formula & system & functional & remark & Se 3d5/2 binding energy (referenced to the Fermi level, calibrated to one measured line) [eV] \\
\hline
bare Ru(0001) surface & Se atom (bonded to 2 H, and to Ru of the surface) of intact adsorbed H2Se, surface coverage 0.99 nm⁻² & r2SCAN ΔSCF on r2SCAN+rVV10 geometries & its lab check passed, but had no case like this; its calibration, in a metal, may not carry over; at best metastable, as a reacted form is lower & 56.10 \\